Computed values

At the r2SCAN+U+rVV10 level, orthorhombic NiFeO(PO4) (Pnma) shows a net spin moment of 0.00 Bohr magnetons per atom.
At the HSE06 level, Y16Zr15SnO56 (R-3m) shows a calculated bandgap energy of 4.48 eV.
According to r2SCAN, against HSE06's band edges, Ga on Pb's site in Pb2MgO5 (Cmcm) has a donor transition level below the conduction band minimum of 0.42 eV, a defect acceptor level above the valence band edge of 1.10 eV and a depth of the deepest CTL from the closest band edge of 0.42 eV.
At the r2SCAN level, orthorhombic ZnTeO4 (Cmmm) shows a ρ of 6.27 g/cm³, an energy relative to competing phases of 26 meV atom⁻¹ and a cohesive energy of 3.75 eV per atom.